Calculated properties

Q: What does TASK give for O vacancy with added S near the amorphous Al<sub>2</sub>O<sub>3</sub>/amorphous InGaZnO<sub>4</sub> interface (in the amorphous Al<sub>2</sub>O<sub>3</sub>, 0.4 Å away from interface 2) (remark: one site in one model; a metastable level in HSE06; the glass itself may hold the carrier; a nearby site is lower; a lower state of another sort isn't counted; includes a wider rearrangement of the stack; the same calculation in HSE06 missed its lab check)?
A: The defect level (+1/0) above E<sub>V</sub> of a-InGaZnO<sub>4</sub> is 0.44 eV.

Q: What does hybrid DFT (HSE06) give for an O vacancy with added S near the interface of amorphous SiO2 on amorphous InGaZnO4 (model 2) (6.6 Å into the amorphous InGaZnO4 from interface 1) (remark: one site in one model; this method missed its lab check)?
A: The defect level (+2/0) above E<sub>V</sub> of a-InGaZnO<sub>4</sub> is 1.54 eV.

Task: estimate the HISS result for interstitial hydrogen near the interface between amorphous HfO<sub>2</sub> and the underlying amorphous InGaZnO<sub>4</sub> (within amorphous HfO<sub>2</sub>, 1.8 Å off interface 1, attached to 1 O in charge state q = +1, to 1 In and 1 Zn in charge state q = -1) (remark: one site in one model; one charge is only metastable; its depth differs with its charge; the same calculation in HSE06 missed its lab check).
Answer: defect level (+1/-1) above E<sub>V</sub> of a-InGaZnO<sub>4</sub> 4.60 eV